DFT-r2SCAN run on monoclinic thallium iron sulfide (TlFe2S3) (P2_1/m, #11) finished: formation energy = -0.6 eV/atom
r2SCAN+SOC run on In2Te3 (I41md) finished: undoped Seebeck coefficient (a, 900 K) = -11 μV/K, undoped Seebeck coefficient (c, 900 K) = -392 μV/K